Simulation summary

- CoRh$_{2}$IrAl$_{4}$ (R-3m): DFT (r2SCAN) minimum cobalt–aluminum bond distance d$_{min}$ 2.52 angstrom, minimum rhodium–aluminum bond distance d$_{min}$ 2.52 angstrom, minimum iridium–aluminum bond distance d$_{min}$ 2.58 angstrom
- Cs$_{2}$Rh$_{3}$S$_{4}$ (Fmmm): r2SCAN+rVV10 distance to the convex hull 0.0 meV atom⁻¹, cohesive energy E$_{c}$ 4.33 eV per atom, density ρ 5.16 g/cm3
- Sr$_{2}$PtAu$_{3}$ (Pmm2): DFT (r2SCAN) absorption cross section per unit volume of a small sphere in water from 400 to 700 nm 16 μm²/μm³, absorption cross section per unit volume of a small sphere in water from 700 to 1350 nm 12 μm²/μm³
- Sr$_{2}$MgAu$_{4}$In$_{3}$ (P-4m2): DFT (r2SCAN) DOS at the Fermi level (SOC included) 0.53 per eV per atom
- Sn5O2(PO4)2 (P-1), 119Sn Mössbauer spectrum: DFT (r2SCAN) average isomer shift relative to CaSnO$_{3}$ or SnO$_{2}$ 3.10 mm/s
- VMnAlC (P-3m1): r2SCAN + spin-orbit coupling spin magnetization 0.60 T
- VPdPt (Cmcm): DFT (r2SCAN) (remark: metallic, and in good metals electrons carry most of the heat) bulk modulus divided by modulus of rigidity 2.34, longitudinal wave speed c$_{L}$ 4.89 km s⁻¹, transverse wave speed c$_{T}$ 2.55 km s⁻¹, average sound velocity 2.86 km s⁻¹, Debye temperature T$_{D}$ 348 K, minimum lattice thermal conductivity κ$_{min}$ 0.93 W m-1 K-1
- Na$_{2}$Am(CO$_{3}$)(PO$_{4}$) (P2$_{1}$/m): DFT (r2SCAN) net magnetic moment μ 0.50 μB per atom